Simulation summary

r²SCAN+rVV10 run on trisilylamine adsorbed on hydroxylated β-Ga2O3(010), with 5.8 terminal OH and 5.8 bridging OH per nm², coverage 0.73 per nm², intact finished: smallest interatomic distance between non-bonded adsorbate H and surface Ga atoms = 2.23 angstrom, largest-magnitude change in Si-H bond length on adsorption (signed) = -0.010 angstrom, largest-magnitude change in Si-N bond length on adsorption (signed) = 0.010 angstrom